Simulation summary

| formula | symmetry | theory | result |
|---|---|---|---|
| CaLaRu$_2$Ge$_2$ | P4mm, tetragonal | DFT (r2SCAN) | germanium 4s occupation number per atom 1.4; E$_F$-referenced center of mass of the occupied Ge 4s partial DOS -9.12 eV; germanium 4p occupation number per atom 3.0; E$_F$-referenced center of mass of the occupied Ge 4p partial DOS -3.13 eV |
| CsRbTc$_2$O$_8$ | R-3m, rhombohedral | DFT (r2SCAN) | cesium 5p occupation number per atom 6.0; barycentre of the filled part of the Cs 5p band referenced to the valence band edge E$_v$ -5.15 eV; rubidium 4p occupation number per atom 6.0; barycentre of the filled part of the Rb 4p band referenced to the valence band edge E$_v$ -7.47 eV; technetium 4d occupation number per atom 4.2; barycentre of the filled part of the Tc 4d band referenced to the valence band edge E$_v$ -3.81 eV |
| Zr$_2$FeCu | P4/mmm, tetragonal | DFT (r2SCAN) | zirconium 4d occupation number per atom 3.2; E$_F$-referenced center of mass of the occupied Zr 4d partial DOS -2.10 eV; iron 3d occupation number per atom 6.8; E$_F$-referenced center of mass of the occupied Fe 3d partial DOS -1.86 eV; copper 3d occupation number per atom 9.6; E$_F$-referenced center of mass of the occupied Cu 3d partial DOS -3.40 eV |
| GdCmZr$_2$O$_7$ | Imma, orthorhombic | DFT (r2SCAN) | gadolinium 5d occupation number per atom 1.1; barycentre of the filled part of the Gd 5d band referenced to the valence band edge E$_v$ -3.27 eV; gadolinium 4f occupation number per atom 7.1; barycentre of the filled part of the Gd 4f band referenced to the valence band edge E$_v$ -3.35 eV; number of electrons in occupied 6d states per curium atom 1.1; center of gravity of occupied Cm 6d states relative to the valence band edge E$_v$ -3.33 eV |
| KPbBiSe$_3$ | P2$_1$/m, monoclinic | r2SCAN+rVV10 | potassium 3p occupation number per atom 6.0; barycentre of the filled part of the K 3p band referenced to the valence band edge E$_v$ -13.42 eV; lead 6s occupation number per atom 1.9; barycentre of the filled part of the Pb 6s band referenced to the valence band edge E$_v$ -6.95 eV; lead 6p occupation number per atom 1.6; bismuth 6s occupation number per atom 2.0 |
| Cs2LiRhBr6 | P-3m1 | r2SCAN+rVV10 | cesium 5p occupation number per atom 6.0; barycentre of the filled part of the Cs 5p band referenced to the valence band edge E$_v$ -7.07 eV; rhodium 4d occupation number per atom 7.8; barycentre of the filled part of the Rh 4d band referenced to the valence band edge E$_v$ -1.90 eV; bromine 4p occupation number per atom 5.5; barycentre of the filled part of the Br 4p band referenced to the valence band edge E$_v$ -1.97 eV |
| BiSc6Se4 | Cmcm | DFT (r2SCAN) | bismuth 6s occupation number per atom 1.6; E$_F$-referenced center of mass of the occupied Bi 6s partial DOS -11.68 eV; bismuth 6p occupation number per atom 4.0; E$_F$-referenced center of mass of the occupied Bi 6p partial DOS -3.24 eV; scandium 3d occupation number per atom 2.0; E$_F$-referenced center of mass of the occupied Sc 3d partial DOS -2.47 eV |
| NaCo3(HPO4)2(PO4) | C2/c | r2SCAN+U | cobalt 3d occupation number per atom 7.2; barycentre of the filled part of the Co 3d band referenced to the valence band edge E$_v$ -2.42 eV; hydrogen 1s occupation number per atom 0.4; barycentre of the filled part of the H 1s band referenced to the valence band edge E$_v$ -8.56 eV; phosphorus 3p occupation number per atom 1.1; barycentre of the filled part of the P 3p band referenced to the valence band edge E$_v$ -5.98 eV |
| Sr$_2$PdIn$_6$ | P-3m1, trigonal | DFT (r2SCAN) | palladium 4d occupation number per atom 9.4; E$_F$-referenced center of mass of the occupied Pd 4d partial DOS -3.00 eV; indium 5s occupation number per atom 1.3; E$_F$-referenced center of mass of the occupied In 5s partial DOS -5.26 eV; indium 5p occupation number per atom 2.2; E$_F$-referenced center of mass of the occupied In 5p partial DOS -2.59 eV |
| YFe$_3$CoB | P6/mmm, hexagonal | DFT (r2SCAN) | boron 2p occupation number per atom 2.9; E$_F$-referenced center of mass of the occupied B 2p partial DOS -3.42 eV |
| Sr$_3$Ni$_6$Si$_2$P$_4$ | Immm, orthorhombic | DFT (r2SCAN) | nickel 3d occupation number per atom 8.9; E$_F$-referenced center of mass of the occupied Ni 3d partial DOS -2.44 eV; silicon 3p occupation number per atom 3.3; E$_F$-referenced center of mass of the occupied Si 3p partial DOS -3.55 eV; phosphorus 3p occupation number per atom 4.1; E$_F$-referenced center of mass of the occupied P 3p partial DOS -4.01 eV |
| Y$_6$PtIn$_2$ | P-62m, hexagonal | DFT (r2SCAN) | indium 5p occupation number per atom 2.6; E$_F$-referenced center of mass of the occupied In 5p partial DOS -1.52 eV |
| Li$_2$Sn$_5$Cl$_{12}$ | C2/m, monoclinic | r2SCAN+rVV10 | tin 5s occupation number per atom 1.9; barycentre of the filled part of the Sn 5s band referenced to the valence band edge E$_v$ -4.94 eV; tin 5p occupation number per atom 1.3; chlorine 3p occupation number per atom 5.5; barycentre of the filled part of the Cl 3p band referenced to the valence band edge E$_v$ -2.91 eV |
| La$_3$BiO$_7$ | Cmcm, orthorhombic | DFT (r2SCAN) | lanthanum 5d occupation number per atom 1.1; barycentre of the filled part of the La 5d band referenced to the valence band edge E$_v$ -1.99 eV; lanthanum 4f occupation number per atom 0.2; barycentre of the filled part of the La 4f band referenced to the valence band edge E$_v$ -1.05 eV; bismuth 6s occupation number per atom 1.0; barycentre of the filled part of the Bi 6s band referenced to the valence band edge E$_v$ -8.59 eV |
| ZrVO4 | P2/c | r2SCAN+U | zirconium 4d occupation number per atom 1.7; barycentre of the filled part of the Zr 4d band referenced to the valence band edge E$_v$ -4.83 eV; vanadium 3d occupation number per atom 2.9; barycentre of the filled part of the V 3d band referenced to the valence band edge E$_v$ -3.65 eV; oxygen 2p occupation number per atom 4.9; barycentre of the filled part of the O 2p band referenced to the valence band edge E$_v$ -3.95 eV |
| Sr$_7$Y$_6$F$_{31}$ | R3, rhombohedral | DFT (r2SCAN) | yttrium 4d occupation number per atom 1.0; barycentre of the filled part of the Y 4d band referenced to the valence band edge E$_v$ -8.55 eV; fluorine 2p occupation number per atom 5.7; barycentre of the filled part of the F 2p band referenced to the valence band edge E$_v$ -7.91 eV |
| Y$_3$TaB$_7$ | Cmcm, orthorhombic | DFT (r2SCAN) | yttrium 4d occupation number per atom 2.0; E$_F$-referenced center of mass of the occupied Y 4d partial DOS -2.68 eV; tantalum 5d occupation number per atom 3.8; E$_F$-referenced center of mass of the occupied Ta 5d partial DOS -3.06 eV; boron 2p occupation number per atom 2.5; E$_F$-referenced center of mass of the occupied B 2p partial DOS -3.33 eV |
| C$_6$H$_7$Br$_4$NTi | P2$_1$/c, monoclinic | r2SCAN+rVV10 | carbon 2p occupation number per atom 2.8; barycentre of the filled part of the C 2p band referenced to the valence band edge E$_v$ -4.49 eV; bromine 4p occupation number per atom 5.3; barycentre of the filled part of the Br 4p band referenced to the valence band edge E$_v$ -1.46 eV |
| Sr$_6$Ag$_3$N | P2$_1$/c, monoclinic | DFT (r2SCAN) | silver 4d occupation number per atom 9.9; E$_F$-referenced center of mass of the occupied Ag 4d partial DOS -4.93 eV; nitrogen 2p occupation number per atom 4.9; E$_F$-referenced center of mass of the occupied N 2p partial DOS -2.07 eV |
| LaGaSe$_2$ | P2$_1$/m, monoclinic | r2SCAN+rVV10 | lanthanum 5d occupation number per atom 1.9; lanthanum 4f occupation number per atom 0.2; barycentre of the filled part of the La 4f band referenced to the valence band edge E$_v$ -1.88 eV; gallium 4s occupation number per atom 1.4; barycentre of the filled part of the Ga 4s band referenced to the valence band edge E$_v$ -4.98 eV; gallium 4p occupation number per atom 1.5 |
| Sc$_3$NiPd$_2$Ga$_3$ | P-62m, hexagonal | DFT (r2SCAN) | gallium 4s occupation number per atom 1.2; E$_F$-referenced center of mass of the occupied Ga 4s partial DOS -6.47 eV; gallium 4p occupation number per atom 2.5; E$_F$-referenced center of mass of the occupied Ga 4p partial DOS -2.66 eV |
| NbPdCu$_2$ | Pmmn, orthorhombic | DFT (r2SCAN) | niobium 4d occupation number per atom 4.4; E$_F$-referenced center of mass of the occupied Nb 4d partial DOS -2.68 eV; palladium 4d occupation number per atom 9.2; E$_F$-referenced center of mass of the occupied Pd 4d partial DOS -3.88 eV; copper 3d occupation number per atom 9.7; E$_F$-referenced center of mass of the occupied Cu 3d partial DOS -3.26 eV |
| Ba$_6$CuAg$_2$ | P2$_1$/c, monoclinic | DFT (r2SCAN) | barium 5p occupation number per atom 6.0; E$_F$-referenced center of mass of the occupied Ba 5p partial DOS -14.59 eV; copper 3d occupation number per atom 9.9; E$_F$-referenced center of mass of the occupied Cu 3d partial DOS -3.13 eV; silver 4d occupation number per atom 9.9; E$_F$-referenced center of mass of the occupied Ag 4d partial DOS -4.86 eV |
| SrPtAs | I4$_1$md, tetragonal | DFT (r2SCAN) | platinum 5d occupation number per atom 9.2; E$_F$-referenced center of mass of the occupied Pt 5d partial DOS -3.18 eV; arsenic 4s occupation number per atom 1.7; E$_F$-referenced center of mass of the occupied As 4s partial DOS -11.32 eV; arsenic 4p occupation number per atom 4.1; E$_F$-referenced center of mass of the occupied As 4p partial DOS -3.24 eV |
| Rb$_2$CeU$_3$O$_{12}$ | R-3m, rhombohedral | DFT (r2SCAN) | rubidium 4p occupation number per atom 6.0; barycentre of the filled part of the Rb 4p band referenced to the valence band edge E$_v$ -9.54 eV; cerium 5d occupation number per atom 1.3; barycentre of the filled part of the Ce 5d band referenced to the valence band edge E$_v$ -2.71 eV; cerium 4f occupation number per atom 0.9; barycentre of the filled part of the Ce 4f band referenced to the valence band edge E$_v$ -1.26 eV |
| CsPb$_2$InCl$_8$ | P-1, triclinic | r2SCAN+rVV10 | cesium 5p occupation number per atom 6.0; barycentre of the filled part of the Cs 5p band referenced to the valence band edge E$_v$ -6.12 eV; lead 6s occupation number per atom 2.0; barycentre of the filled part of the Pb 6s band referenced to the valence band edge E$_v$ -5.83 eV; lead 6p occupation number per atom 1.2; indium 5s occupation number per atom 0.8 |
| Ir$_2$PtGe$_4$ | C2/m, monoclinic | DFT (r2SCAN) | germanium 4p occupation number per atom 2.6; E$_F$-referenced center of mass of the occupied Ge 4p partial DOS -3.82 eV |
| BaSr$_2$In$_6$O$_{12}$ | P-6, hexagonal | DFT (r2SCAN) | oxygen 2p occupation number per atom 5.0; barycentre of the filled part of the O 2p band referenced to the valence band edge E$_v$ -1.48 eV |
| Tl2MnSnF6 | R-3 | r2SCAN+U | thallium 6s occupation number per atom 1.9; barycentre of the filled part of the Tl 6s band referenced to the valence band edge E$_v$ -4.21 eV; thallium 6p occupation number per atom 0.5; barycentre of the filled part of the Tl 6p band referenced to the valence band edge E$_v$ -4.76 eV; manganese 3d occupation number per atom 5.1; barycentre of the filled part of the Mn 3d band referenced to the valence band edge E$_v$ -2.30 eV |
| Ta5W | P4/mmm | DFT (r2SCAN) | tantalum 5d occupation number per atom 4.0; E$_F$-referenced center of mass of the occupied Ta 5d partial DOS -1.80 eV; tungsten 5d occupation number per atom 5.0; E$_F$-referenced center of mass of the occupied W 5d partial DOS -2.00 eV |
| Al$_2$CrO$_5$ | C2/c, monoclinic | r2SCAN+U | aluminum 3p occupation number per atom 0.6; barycentre of the filled part of the Al 3p band referenced to the valence band edge E$_v$ -4.49 eV; chromium 3d occupation number per atom 3.9; barycentre of the filled part of the Cr 3d band referenced to the valence band edge E$_v$ -3.10 eV; oxygen 2p occupation number per atom 5.1; barycentre of the filled part of the O 2p band referenced to the valence band edge E$_v$ -3.29 eV |
| CaNiRhGa$_2$ | I-4m2, tetragonal | DFT (r2SCAN) | nickel 3d occupation number per atom 8.9; E$_F$-referenced center of mass of the occupied Ni 3d partial DOS -1.75 eV; rhodium 4d occupation number per atom 8.5; E$_F$-referenced center of mass of the occupied Rh 4d partial DOS -2.59 eV; gallium 4s occupation number per atom 1.3; E$_F$-referenced center of mass of the occupied Ga 4s partial DOS -6.75 eV |